Calculated properties

1. Hg3BeTe4 [#121]: r2SCAN+rVV10 electron density of states mass 0.047 m_e, effective density of conduction states at 300 K 2.6e+17 per cm³, distance to the next conduction band 1.16 eV, hole mass 0.43 m_e, hole density of states mass 0.84 m_e, effective density of valence states at 300 K 1.9e+19 per cm³
2. FrMgFeF6 [#74]: r2SCAN+U electron density of states mass 49 m_e, effective density of conduction states at 300 K 8.6e+21 per cm³, distance to the next conduction band of its spin 0.01 eV, hole mass 23 m_e, hole density of states mass 19 m_e, effective density of valence states at 300 K 2.1e+21 per cm³
3. Ca3SnBr8 [#166]: r2SCAN+rVV10 electron density of states mass 1.2 m_e, effective density of conduction states at 300 K 3.2e+19 per cm³, distance to the next conduction band 0.50 eV, hole mass 1.6 m_e, hole density of states mass 6.4 m_e, effective density of valence states at 300 K 4.1e+20 per cm³
4. BiInTa2O8 [#2]: DFT-r2SCAN electron density of states mass 5.9 m_e, effective density of conduction states at 300 K 3.6e+20 per cm³, distance to the next conduction band 0.05 eV, hole mass 6.1 m_e, hole density of states mass 10 m_e, effective density of valence states at 300 K 7.9e+20 per cm³